## Im-3m Li(110) deposited on Fm-3m Fe$_3$Al(110), coincidence cell 2
r²SCAN+rVV10 results
work of separation W$_{sep}$: 2.01 J m⁻²
smallest cross-interface atomic separation: 2.54 angstrom
contact potential difference Φ(Li) − Φ(Fe$_3$Al): -1.57 eV

## Pnma GdScO$_3$(110)/Ibam SiS$_2$(100) junction
r²SCAN+rVV10 with HSE06 band edges results
remark: 4f levels left out
valence band offset of GdScO$_3$ with respect to SiS$_2$: 1.14 eV
conduction band offset of GdScO$_3$ with respect to SiS$_2$: 3.54 eV

## Fm-3m Rh(110) deposited on C2/c Ta$_6$S(10-1)
r²SCAN+rVV10 results
work of separation W$_{sep}$: 5.46 J m⁻²
smallest cross-interface atomic separation: 2.25 angstrom
contact potential difference Φ(Rh) − Φ(Ta$_6$S): 0.719 eV

## TiN(001) covered by Rh(111)
r²SCAN+rVV10 results
work of separation W$_{sep}$: 3.06 J m⁻²
work of adhesion (capped at twice the metal surface energy): 3.06 J m⁻²
contact angle θ: 81.6 °
equilibrium interface separation d$_{eq}$: 2.18 angstrom

## P-4m2 InGaP2(100) [zincblende (110)] on I-42d CuGaS2(101)
r²SCAN+rVV10 results
work of separation W$_{sep}$: 0.952 J m⁻²
smallest cross-interface atomic separation: 2.18 angstrom
dipole potential step across the interface: -0.164 eV

## Hg$_{0.625}$Zn$_{0.3125}$Mg$_{0.0625}$Te/CdTe heterojunction, (001) orientation, at the in-plane lattice constant of CdSe$_{0.125}$Te$_{0.875}$
HSE06 with spin–orbit coupling results
conduction band offset of CdTe with respect to Hg$_{0.625}$Zn$_{0.3125}$Mg$_{0.0625}$Te: 0.577 eV
valence band offset of Hg$_{0.625}$Zn$_{0.3125}$Mg$_{0.0625}$Te with respect to CdTe: 0.300 eV
calculated band gap of Hg$_{0.625}$Zn$_{0.3125}$Mg$_{0.0625}$Te: 0.385 eV
calculated band gap of CdTe: 1.26 eV

## I-4 ZnGa$_2$Se$_4$(100) deposited on F-43m ZnSe(100)
r²SCAN+rVV10 results
work of separation W$_{sep}$: 1.58 J m⁻²
smallest cross-interface atomic separation: 2.36 angstrom
dipole potential step across the interface: -0.579 eV

## P-3m1 BaMg2As2(0001) on Fm-3m KF(100)
r²SCAN+rVV10 with HSE06 band edges results
valence band offset of BaMg$_2$As$_2$ with respect to KF: 6.66 eV
conduction band offset of BaMg$_2$As$_2$ with respect to KF: -0.162 eV

## Fm-3m LaTe(100) deposited on F-43m GaAs(100)
r²SCAN+rVV10 results
smallest cross-interface atomic separation: 2.89 angstrom
dipole potential step across the interface: -1.16 eV

## Im-3m V(100) deposited on Fm-3m Ir$_2$P(100)
r²SCAN+rVV10 results
work of separation W$_{sep}$: 6.39 J m⁻²
smallest cross-interface atomic separation: 2.42 angstrom
contact potential difference Φ(V) − Φ(Ir$_2$P): -1.07 eV

## Cm ScAl3N4(010) [wurtzite (11-20)] on Pnma GeS(100), fit 2
r²SCAN+rVV10 results
work of separation W$_{sep}$: 1.14 J m⁻²
smallest cross-interface atomic separation: 1.92 angstrom
dipole potential step across the interface: -1.08 eV

## F-43m ZnS(110) deposited on I-4 BAsO$_4$(100)
r²SCAN+rVV10 results
work of separation W$_{sep}$: 0.311 J m⁻²
smallest cross-interface atomic separation: 2.02 angstrom
dipole potential step across the interface: -0.586 eV